Computed values

According to r²SCAN+rVV10, KTlZrS3 in P21/m has a volume of 25 Å³ per atom.
According to r²SCAN, against HSE06's band edges, substitutional Ge on the Se site in Ag$_2$Ga$_2$SeS$_3$ in C2, no. 5 has a defect's donor level, below the conduction-band bottom of 1.42 eV, a defect's acceptor level, above the valence-band top of 1.29 eV and a defect's deepest level, from the nearer band edge of 0.74 eV.
According to r²SCAN+rVV10, BaBi2O6 in P-31m has a formation energy of -1.5 eV per atom.
According to r²SCAN+rVV10, Mg4TeSe3 in R3m has a formation energy of -1.3 eV per atom.